Computed values

| Formula | System | Functional | Remark | Principal ²⁹Si hyperfine value (smallest in size) [MHz] | Principal ²⁹Si hyperfine value (middle in size) [MHz] | Principal ²⁹Si hyperfine value (largest in size) [MHz] |
|---|---|---|---|---|---|---|
| silicon-I | Mg_Si center, charge 0, spin 1, about C3v symmetry, nucleus: Si with 3 Si at 2.33 Å and 1 Mg at 2.49 Å, 4.18 Å from the atom with the most spin | HSE06 hybrid DFT | rough, as it's sensitive to the k-mesh; the isotropic part lacks core polarization | 6.35 | 6.35 | 7.32 |